DFT results

| Compound | Space group | Method | Remark | Result |
|---|---|---|---|---|
| monoclinic MgCO3·3H2O | P21/c, No. 14 | r2SCAN + SOC | - | r2SCAN gap with SOC 5.81 eV |
| triclinic C11H17ClPd | P-1, No. 2 | r2SCAN+rVV10 | - | mean Bader effective charge Q_B of Pd 0.49 e; mean Bader effective charge Q_B of C -0.02 e; mean Bader effective charge Q_B of H 0.02 e; mean Bader effective charge Q_B of Cl -0.57 e |
| tetragonal hafnium titanium silicide Hf2TiSi2 | P4/mbm, No. 127 | r²SCAN | metallic, and in good metals electrons carry most of the heat | bulk-to-shear modulus ratio 1.41; P-wave velocity V_P 5.75 km/s; v_t 3.47 km/s; average sound velocity 3.84 km/s; θ_Debye 443 K; minimum lattice thermal conductivity 1.1 W/mK |
| orthorhombic lanthanum uranium plutonium oxide LaUPu2O8 | Pmmm, No. 47 | r²SCAN | - | theoretical E_g (insulating spin channel) 2.89 eV |
| orthorhombic palladium platinum arsenide Pd2PtAs | Cmcm, No. 63 | r²SCAN | - | position of the reflectivity dip 400 nm; dip reflectivity R_dip 44 % |
| BaAu11Zn | C2/m | r²SCAN | - | real dielectric function ε_1(633 nm) -12; ε″(633 nm) 12 |
| tetragonal Zn-Ga compound ZnGa8 | I4/mmm, No. 139 | r²SCAN | - | NN Ga–Ga separation 2.85 Å; nearest-neighbour Zn–Ga distance 2.88 Å |
| monoclinic Y-Pd-Ga compound Y4Pd2Ga5 | P2/m, No. 10 | r²SCAN | - | Y 4d PDOS at E_F (states/eV/Y atom) 0.68; Pd 4d PDOS at E_F (states/eV/Pd atom) 0.12; Ga 4s PDOS at E_F (states/eV/Ga atom) 0.034; Ga 4p PDOS at E_F (states/eV/Ga atom) 0.43 |